Calculated properties

* decomposition of surface-bound HCOOH to surface-bound COOH and H on Mo(321) with 1.2 coadsorbed C6H6 per nm², supercell area of 1.67 nm²: optB88-vdW//rev-vdW-DF2 (remark: the same calculation in rev-vdW-DF2 missed its lab check on clean surfaces' barriers; any barrier to entering the layer is left out) TS energy vs. gas-phase reactant -1.48 eV
* reaction N2H4* → 2 NH2* on Ru(0001) precovered with 1.3 dmpd per nm², 1.59 nm² cell, dmpd: 2,4-dimethylpentadienyl: rev-vdW-DF2 (remark: this method missed its lab check on clean surfaces' barriers; any barrier to entering the layer is left out) TS energy vs. gas-phase reactant -1.13 eV
* reaction Ir(acac)(CO)2* → Ir(CH3C(O)CC(CH3)O)(CO)2* + H* on Ir(211) precovered with 4.4 Al per nm², 1.82 nm² cell, acac: acetylacetonate: r2SCAN+rVV10//rev-vdW-DF2 (remark: the same calculation in rev-vdW-DF2 missed its lab check on clean surfaces' barriers; only an estimate, as no saddle converged) TS energy vs. gas-phase reactant -4.55 eV, change in transition-state energy from the clean surface, with both energies relative to the gas -0.56 eV
* reaction Rh(acac)(cod)* → Rh(cod)* + acac* on Rh(111) precovered with 5.7 NH per nm², 1.57 nm² cell, acac: acetylacetonate, cod: 1,5-cyclooctadiene: rev-vdW-DF2 (remark: this method missed its lab check on clean surfaces' barriers; any barrier to entering the layer is left out) TS energy vs. gas-phase reactant -0.22 eV